Simulation summary

amorphous indium-gallium oxide (2:1 In:Ga), O atom (bonded to 2 In and 1 Ga; 2.65 Å from the defect) at interstitial H (charge -1; as H on metal; nearest metals In at 2.0 Å, In at 2.0 Å, Ga at 3.0 Å, Ga at 3.2 Å and In at 3.5 Å) / LAK on r²SCAN geometries (remark: such values missed their lab check; a learned potential made the glass; usually not the lowest form at this charge; includes a lasting rearrangement of the glass) / ¹⁷O quadrupole coupling constant (C_Q) 5.10 MHz